First-principles data

Task: estimate the HISS result for CuSr$_{2}$(100) (#140) (11.4 Å thick film).
Answer: computed band gap 0.0 eV

Task: estimate the DFT-HSE06 result for Cd substituting for Ag (site 1 of 2) in Ag2HgGeTe4 (I-4) (1 in 8).
Answer: computed widest gap near the Fermi level 0.342 eV and computed gap between filled and empty levels 0.000 eV

Task: estimate the DFT-HSE06 result for IrPtSn4 (P4/mmm).
Answer: density of states within about 0.2 eV of the Fermi level 0.207 states/eV per atom

Q: What does rVV10 give for a sheet of In2SiS3 (P-1) (2 layers)?
A: The cleavage energy is 0.5 J/m².

Task: estimate the DFT-PBEsol result for CoNbTi$_{2}$ (#65).
Answer: computed band gap 0.0 eV

Q: What does DFT-HSE06 give for the point defect Rh$_{\mathrm{Si}}$ in ilmenite-type zinc metasilicate (1 of 8 replaced)?
A: The computed widest gap near the Fermi level is 2.667 eV, the computed gap between filled and empty levels is 1.785 eV, the net spin moment of the cell is 1 μB and the largest spin moment on one atom is 0.708 μB.

Task: estimate the optB88-vdW result for CaMg$_{6}$Zn$_{6}$ (#191).
Answer: density of states within about 0.4 eV of the Fermi level 0.305 states/eV per atom

Q: What does HSEsol+SOC give for Bi substituting for Sc in Sc4ZrN4 (I4/m) (1 in 16)?
A: The density of states within about 0.4 eV of the Fermi level is 0.284 states/eV per atom.

Task: estimate the DFT-PBEsol result for GaMn$_{2}$Zn(110) (#225) (8.3 Å thick film) (remark: doubtful).
Answer: spin polarisation near the Fermi level -49.87 %

Task: estimate the MACE-MPA-0 (machine-learned potential) result for the point defect Se$_{\mathrm{Ge}}$ (site 1 of 2) in germanium (#96) (1 of 48 replaced).
Answer: substitution energy -0.3 eV

Q: What does WC give for the (101) surface of Sc3Cu2Al (P4/mmm) (12.3 Å film)?
A: The work function is 3.0 eV.

Q: What does SCAN give for Al2Ga2PAs2Sb (P1)?
A: The hole mass (harmonic mean over directions) is 0.194 m_e.

Task: estimate the DFT-PBEsol result for PdPtSe$_{3}$Te(010) (#7) (18.0 Å thick film).
Answer: work function 4.7 eV

Q: What does DFT-PBEsol give for NbPd$_{8}$ (#139)?
A: The volume is 15 Å³ per atom.

Task: estimate the DFT-PBEsol result for ordered In$_{0.5}$Ga$_{1.5}$NAs(11$\bar{2}$0) (#156) (7.2 Å thick film).
Answer: electron affinity 4.4 eV

Task: estimate the TM result for a neutral Al-on-Pt antisite (next to 1 Al, 2 Ge, 4 Pt and 4 Sc) in Sc2Pt4AlGe (Amm2) (24-atom cell, from the pure elements) (remark: doubtful: it includes the strain energy of another functional's geometry).
Answer: formation energy 1.1 eV